Computed values

TaNbRu6 (space group P4/mmm) / DFT-HSE06 / theoretical electronic band gap 0.00 eV
Sn3ZnO4 (tin zinc oxide) (space group Amm2), two-dimensional structure, layer count 3 / HISS / theoretical electronic band gap 1.94 eV
Y4Zn3Al (space group R-3m), (10-10) surface, 4.3 Å film / DFT-HSE06 / theoretical electronic band gap 0.00 eV
CsLiCdO2 (space group P-1) / SCAN+rVV10 / theoretical electronic band gap 1.95 eV
Y-Ga-Al compound YGa3Al2 (space group P-3m1), (10-10) slab, 15.7 Å thick film / HSE12 / theoretical electronic band gap 0.00 eV
MgZn4O5 (magnesium zinc oxide) (space group Immm), (010) slab, 4.3 Å thick film / HISS / theoretical electronic band gap 3.57 eV [measured: Zn0.8Mg0.2O (alloy, wurtzite, P63mc): optical gap = 3.75 eV (film, 300 K, nominal composition, Mg fraction 0.1725 by EDX, Tauc plot of absorption)]
Ta5Mo4Co (space group P4/mmm), (110) surface, 6.8 Å film / DFT-PBEsol / theoretical electronic band gap 0.00 eV
Zr-Ni compound Zr3Ni (space group Cmcm), (110) slab, 12.3 Å thick film / DFT-HSE06 / theoretical electronic band gap 0.00 eV
Fe-Co-Pd compound Fe2Co2Pd, slab model of the (101) surface, thickness ≈ 11 Å, indices referred to the ordered cell, Mn substituted for the outermost Co / DFT-PBEsol / theoretical electronic band gap 0.00 eV
Cu3O (copper oxide) (space group P-31m) / DFT-HSE06 / theoretical electronic band gap 0.00 eV
Zr2NbTe6 (space group C2/m), sheet, 1 layer / HISS / theoretical electronic band gap 0.00 eV
Ag-Cu-Zn compound Ag4CuZn5 (space group P4/mmm), (110) slab, 8.4 Å thick film / HISS / theoretical electronic band gap 0.00 eV
FeSi2 (iron disilicide), slab model of the (110) surface, around 8 angstroms thick, outermost iron swapped out for cobalt / DFT-r2SCAN / theoretical electronic band gap 0.00 eV
WMo2S4Te2 (space group Cm), sheet, 1 layer / HISS+SOC / theoretical electronic band gap 1.84 eV
Ti5Mo (space group P-1), (001) surface, 19.8 Å film / r²SCAN+SOC / theoretical electronic band gap 0.00 eV
BaVNiAs2 (barium vanadium nickel arsenide) (space group I-4m2), (100) slab, 7.9 Å thick film / DFT-PBEsol / theoretical electronic band gap 0.00 eV
Mg5Zr4, (101) film, about 8 Å thick ({103} on the underlying tetragonal axes), with Zn for the outermost Mg / DFT-HSE06 / theoretical electronic band gap 0.00 eV
Ti-Nb-Fe compound Ti3NbFe2 (space group P4/mmm), (110) slab, 8.3 Å thick film / DFT-HSE06 / theoretical electronic band gap 0.00 eV
Ni-Cu-Sn compound Ni3CuSn3 (space group Cm), (010) slab, 4.0 Å thick film / DFT-HSE06 / theoretical electronic band gap 0.00 eV
Sc-Ti-Ir-Ni compound ScTiIrNi (space group F-43m), (110) slab, 4.4 Å thick film / HISS+SOC / theoretical electronic band gap 0.00 eV
Ba2Sb2O7 (space group Cmcm) / DFT-HSE06 / theoretical electronic band gap 0.00 eV
Rb-K-Li-Bi compound Rb3K2LiBi2 (space group R-3m) / DD-r²SCANH / theoretical electronic band gap 1.08 eV
Ca2Zn3 (space group P4/mbm), (100) surface, 7.0 Å film / DFT-PBEsol / theoretical electronic band gap 0.00 eV
TaVSi (tantalum vanadium silicide) (space group Pnma), (001) slab, 11.8 Å thick film / HSE12s / theoretical electronic band gap 0.00 eV
CdTe (space group Pbca), (010) surface, 9.2 Å film / HISS+SOC / theoretical electronic band gap 2.43 eV [measured: bulk CdTe (F-43m): band gap = 1.5 eV (bulk)]
Co-Ag-Cu compound Co3AgCu3 (space group R3m) / DFT (LDA) / theoretical electronic band gap 0.00 eV
Mg3PtPd (space group Cmcm), (010) surface, 15.9 Å film / DFT-HSE06 / theoretical electronic band gap 0.00 eV
IrF4 (iridium(IV) fluoride) (space group Fdd2) / HISS (remark: doubtful) / theoretical electronic band gap 2.82 eV
NaBeP (sodium beryllium phosphide) (space group P-6m2) / DFT-PBEsol / theoretical electronic band gap 0.65 eV
PbZnTe2 (lead zinc telluride) (space group R3m), two-dimensional structure, layer count 2 / DFT (LDA) / theoretical electronic band gap 0.79 eV
Ca2MoN3 (calcium molybdenum nitride) (space group P-1) / r²SCAN+D3(BJ) / theoretical electronic band gap 1.15 eV
HgZnSeTe (space group P3m1), (11-20) slab, 8.6 Å thick film / DFT-r2SCAN / theoretical electronic band gap 1.39 eV